First-principles data

the reaction CO2* → CO* + O* on Rh(211) precovered with 9.4 CO per nm², 1.07 nm² cell; rev-vdW-DF2; C-O distance in the transition state (breaking bond) 1.86 Å; magnitude of the transition state's imaginary frequency (rigid slab) 351 cm-1; net Bader charge on the adsorbate in the transition state -0.69 e; zero-point correction to the forward barrier -0.06 eV
the gas-phase ligand exchange PtH2(CH3)Cp + SiH4 → PtH3Cp + SiH3CH3; r²SCAN-D4//ωB97X-D3(BJ) (remark: not checked against measurements); reaction enthalpy at 298 K -67.0 kJ/mol
interstitial H near the HfO2/GaAs(110) interface, 1.7 Å into the amorphous HfO2 from interface 2, the lower (110) face of GaAs against HfO2, bonded to 1 O at charge +1, bonded to 1 Ga + 1 Hf at charge -1, Fermi level at the VBM of GaAs, against H2 molecules; HISS (remark: one site in one model; the H stays a proton, with its electrons on the stack's own atoms; not checked against measurements); formation energy (charge 0) 0.95 eV
gas-phase ion-pair formation e⁻ + HfI(NMe2)2 → HfI(NMe2)⁻ + NMe2⁺ (rearranged) + e⁻; PBE0-D3(BJ)//ωB97X-D3(BJ) (remark: not checked against measurements); thermochemical threshold energy at 0 K 9.10 eV
ZnInGaO4 (#160), Be-on-Zn substitution, ordered model, neutral, 1e20 defects/cm³; PBEsol (partly with r²SCAN force constants) + T-matrix and Boltzmann transport (remark: the same calculation in r2SCAN missed its lab check; the real, disordered material conducts heat much less well); mean phonon-defect scattering rate from the force-constant change alone (0.5 THz) 0.018 ns⁻¹; mean phonon-defect scattering rate from the force-constant change alone (1 THz) 0.25 ns⁻¹; mean phonon-defect scattering rate from the force-constant change alone (1.5 THz) 1.5 ns⁻¹
single Cl atom on RhAl(110) (Al/Rh termination) with 7.9 preadsorbed CH per nm², 1.01 nm² cell; RPBE//rev-vdW-DF2 (remark: the same calculation in rev-vdW-DF2 missed its lab check on clean surfaces; the surface itself rearranges; the search may have missed a lower arrangement of the layer); adsorption energy (negative if bound) -3.27 eV; change in adsorption energy from the clean surface (positive if weaker) -0.27 eV
antipolar orthorhombic (Pbca) ZrO2 with Sr on 6.25% of the cation sites and Mo on 6.25% of the cation sites, stress-free, one quasi-random Zr28Sr2Mo2O64 cell; LDA (remark: not checked against measurements); computed band gap (counting any defect levels) 1.83 eV
4H-SiC, Mo-on-Si substitution, 4H polytype, charge -1, spin 3/2, on the quasi-cubic site of Si, about Cs symmetry, nucleus: Si with 4 C at 1.84 to 1.90 Å, 3.09 Å from the atom with the most spin, mean of 2 alike; HSE06 (remark: the isotropic part lacks core polarization); principal ²⁹Si hyperfine value (smallest in size) -20.2 MHz; principal ²⁹Si hyperfine value (middle in size) -21.4 MHz; principal ²⁹Si hyperfine value (largest in size) -23.1 MHz
interstitial O near the a-HfO2/a-InGaZn4O7 interface, 4.0 Å into the amorphous InGaZn4O7 from interface 2, bonded to 1 O at charge +2, bonded to 4 Zn at charge -2, Fermi level at the VBM of amorphous InGaZn4O7, against O2 molecules; HSE06 (remark: one site in one model; not converged with the cell's size; not checked against measurements); formation energy (charge +2) -1.28 eV; formation energy (charge +1) -0.18 eV
loss of one I atom from adsorbed CH3CH2I to the Mo(110) surface, leaving C2H5* and I*, at a N(CH3)2 precoverage of 4.5 per nm², 1.12 nm² cell; harmonic transition-state theory on optB88-vdW//rev-vdW-DF2 (remark: the same calculation in rev-vdW-DF2 missed its lab check on clean surfaces' barriers; the program warned about an electronic state; the layer rearranges into a higher form than its reference, and a lower one may exist; the barrier may be too low, as DFT didn't follow the whole path); log10 of the forward rate constant in s⁻¹ (200 °C) 12.7; log10 of the forward rate constant in s⁻¹ (300 °C) 12.8; log10 of the forward rate constant in s⁻¹ (400 °C) 12.9
HfC (Fm-3m), W on Hf's site, rich limits set by the pure elements or spontaneous vacancies, ignoring other compounds; PBEsol on r²SCAN geometries (remark: not checked against measurements); solution energy (Hf-rich, W from bulk W) 0.95 eV; solution energy (C-rich, W from bulk W) -0.27 eV
α-Al2O3 (R-3c), Cr on Al's site, charge -2, spin 5/2, about C3 symmetry, nucleus: Al with 6 O at 1.78 to 2.00 Å, 3.85 Å from the atom with the most spin, mean of 3 alike; HSE06; quadrupole coupling eQVzz/h of ²⁷Al -6.08 MHz; field-gradient asymmetry η 0.46; net spin on the atom (in its Voronoi cell) 0.002 electrons; net s spin on the atom (in its PAW sphere) 0.001 electrons; net p spin on the atom (in its PAW sphere) 0.001 electrons
wurtzite GaN, Rh-on-Ga substitution, charge -1, spin 3/2, about C3v symmetry, nucleus: Rh with 4 N at 2.13 Å, part of the defect and with the most spin; HSE06 (remark: transition-metal guests' couplings missed their lab check; the orbital term is left out, and may be large); isotropic ¹⁰³Rh hyperfine coupling a 44.4 MHz; axial ¹⁰³Rh hyperfine coupling b (A∥ = a + 2b) 0.12 MHz
the reaction Ir(MeCp)(cod)* + O* → Ir(cyclo[C(CH2)CHCHCHCH])(cod)* + OH* on Ir(111) precovered with 7.4 O per nm², 1.61 nm² cell, cod: 1,5-cyclooctadiene; harmonic transition-state theory on RPBE//rev-vdW-DF2 (remark: includes a transfer of charge that depends on the cell, and is probably overstated; the barrier may be too high, as the path starts above the reactants' lowest state; may be too fast, as any rise to the separated fragments isn't counted); log10 of the forward rate constant in s⁻¹ (200 °C, per site at unit coverages) 4.6; log10 of the forward rate constant in s⁻¹ (300 °C, per site at unit coverages) 6.0; log10 of the forward rate constant in s⁻¹ (400 °C, per site at unit coverages) 7.0
hydroxylated m-HfO2(-111) surface (OH coverage: 2.3 nm⁻² terminal, 2.3 nm⁻² bridging), band of the Hf-O stretch of OH bonded to Hf (one mode per cell) at the reacting site before the step O-H* + SiCl4 → O-SiCl3* + HCl, 1.3 nm² cell; rev-vdW-DF2 (remark: such values missed their lab check in r2SCAN+rVV10; less sure, as it couples to atoms that were held); harmonic wavenumber 517 cm-1
reaction [Cr(C3H4N2)(H2O)5]³⁺ + C3H4N2 ⇌ [Cr(C3H4N2)2(H2O)4]³⁺ + H2O in aqueous solution, ligand, in any protonation state: imidazole; LC-ωPBE-D3(BJ)/SMD//B3LYP-D4 with no outer waters (remark: the same calculation in ωB97M-V/SMD missed its lab check; the method's mean absolute error on like measurements is 10.4 log units); log10 of the binding constant at 25 °C 8.5